ordered Mg0.25Zn0.75O (110) (Cmcm), 11.0 Å film
functional: HSE12s
remark: doubtful: it includes the strain energy of another functional's geometry
surface energy: 0.86 J/m²

Ta2MoSi2C5 (P3m1), neutral carbon-on-molybdenum antisite defect (C(Mo)), 40-atom cell
functional: WC
density of states within about 0.4 eV of the Fermi level: 0.375 states/eV per atom

Fe3Ni8 (001) (C2/m), 8.6 Å film
functional: PBEsol
surface energy: 2.94 J/m²

MgRh3In2 (P-3m1)
functional: PBEsol
lowest optical phonon at the zone centre (negative if imaginary): 116.4 cm⁻¹